Simulation summary

MoN (space group Pnma), B bound to the Mo vacancy, B adjacent to 3 N / DFT-r2SCAN / QTAIM atomic charge q(B) 2.07 e / V<sub>Bader</sub>(B) 2.4 Å³
h-BN, Si incorporated on the B sublattice adjacent to Si incorporated on the B sublattice, at the experimental lattice parameters, charge state 0 / DFT-r2SCAN / net atomic charge from Bader analysis for one B atom 2.9 Å from the center of the defect 1.71 e / net atomic charge from Bader analysis for one N atom 3.0 Å from the center of the defect -2.29 e / net atomic charge from Bader analysis for one B atom 3.1 Å from the center of the defect 2.21 e / average net Bader charge of 2 boron atoms at a distance of 3.3 Å from the defect centre 2.22 e / net atomic charge from Bader analysis for one N atom 3.3 Å from the center of the defect -2.20 e / net atomic charge from Bader analysis for one B atom 3.4 Å from the center of the defect 2.22 e